We ran DFT-HSE06 on ordered Nb2BSn0.5Ge0.5 in P-6m2 and found that its theoretical bandgap is 0.00 eV.